hexagonal CSi in P6_3mc, N interstitial at an a-type TED, 4H crystal, dislocation running along [0001], b = 1/3⟨11-20⟩, plane of glide (1-100), energetically preferred core of those found, line coverage of one defect per 10.1 Å by HSE06 on r²SCAN geometries (remark: the same calculation in r2SCAN missed its lab check in Si; the clean core has a lower form, which was corrected for; may not be converged with the cell's size; a better reconstructed core would probably bind less) -> Eb to the dislocation (q = 0, Eb > 0 attractive) 7.10 eV, Eb to the dislocation (q = -1, Eb > 0 attractive) 7.38 eV
Si in Fd-3m, interstitial Pt at the 90° Shockley partial, Burgers vector 1/6⟨112⟩, line along ⟨110⟩, glide plane (111), core structure: glide set, with the double-period reconstruction, one defect per 15.4 Å of line by r²SCAN (remark: this method missed its lab check) -> defect–dislocation binding energy at EF = EV + 0.07 eV, positive for attraction 1.23 eV, defect–dislocation binding energy at EF = EV + 0.59 eV, positive for attraction 1.23 eV
cubic AsGa in F-43m, Cr substituting for Ga at the Ga-core 60° perfect dislocation, Burgers vector 1/2⟨110⟩, line along ⟨110⟩, glide plane (111), core structure: glide set, with a 5/7 ring and a single period, one defect per 16.0 Å of line by r²SCAN (remark: this method missed its lab check in Si) -> Eb to the dislocation (q = 0, Eb > 0 attractive) 0.62 eV
cubic InP in F-43m, Ni_In at the In core of the Lomer edge dislocation, Burgers vector 1/2⟨110⟩, line along ⟨110⟩, glide plane (001), core structure: 5/7 ring, one defect per 16.7 Å of line by r²SCAN (remark: this method missed its lab check in Si; may be much too strong, as the cell's other dislocations add to the shear; the crystal between the cell's cores is strongly sheared) -> Eb to the dislocation (q = 0, Eb > 0 attractive) 0.67 eV
GaSb in F-43m, Be on Ga's site at the Ga core of the 30° Shockley partial, Burgers vector 1/6⟨112⟩, line along ⟨110⟩, glide plane (111), core structure: glide set, with its core atoms paired along the line, one defect per 17.3 Å of line by HSE06 on r²SCAN geometries (remark: the same calculation in r2SCAN missed its lab check in Si; includes the potential of a charged line, which depends on the cell; an electronic state is unsure) -> defect–dislocation binding energy at EF = EV + 0.1 eV, positive for attraction 0.29 eV, defect–dislocation binding energy at EF = EV + 0.69 eV, positive for attraction -0.08 eV